Calculated properties

crystal, space group, case, theory, remark, result
baddeleyite-type HfO₂, -, "magnesium–magnesium defect pair (Mg(Hf)–Mg(Hf)), charge state -2", r²SCAN, such values missed their lab check, "initial-state O 1s binding-energy shift from the perfect crystal (one atom 1.2 Å from the defect's centre) -1.20 eV; initial-state O 1s binding-energy shift from the perfect crystal (one atom 1.9 Å from the defect's centre) 1.60 eV; initial-state O 1s binding-energy shift from the perfect crystal (one atom 2.4 Å from the defect's centre) -0.91 eV; initial-state O 1s binding-energy shift from the perfect crystal (one atom 2.7 Å from the defect's centre) -0.82 eV; initial-state O 1s binding-energy shift from the perfect crystal (one atom 2.9 Å from the defect's centre) -0.76 eV; initial-state O 1s binding-energy shift from the perfect crystal (one atom 3.0 Å from the defect's centre, the lower in value of 2 sorts there) -0.77 eV"
ZrHfO₄, #7, "lanthanum–scandium defect pair (La(Zr)–Sc(Hf)), polar orthorhombic phase, alternating Hf/Zr (001) layers, charge state 0", r²SCAN, such values missed their lab check, initial-state O 1s binding-energy shift from the perfect crystal (one atom 4.0 Å from the defect's centre) -0.16 eV; initial-state O 1s binding-energy shift from the perfect crystal (one atom 4.2 Å from the defect's centre) -0.17 eV; initial-state O 1s binding-energy shift from the perfect crystal (one atom 5.3 Å from the defect's centre) 0.42 eV
monoclinic ZrO₂, -, "magnesium–vacancy defect pair (Mg(Zr)–V(O)), q = -2, 4-fold coordinated O site, host O–Zr bond lengths 2.15–2.27 Å", r²SCAN, such values missed their lab check, "initial-state O 1s binding-energy shift from the perfect crystal (one atom 3.1 Å from the defect's centre, the higher in value of 2 sorts there) -0.35 eV; initial-state O 1s binding-energy shift from the perfect crystal (one atom 3.2 Å from the defect's centre) -0.85 eV; initial-state O 1s binding-energy shift from the perfect crystal (one atom 3.4 Å from the defect's centre) -0.15 eV; initial-state O 1s binding-energy shift from the perfect crystal (one atom 3.5 Å from the defect's centre) -0.14 eV; initial-state O 1s binding-energy shift from the perfect crystal (one atom 4.3 Å from the defect's centre) -0.33 eV"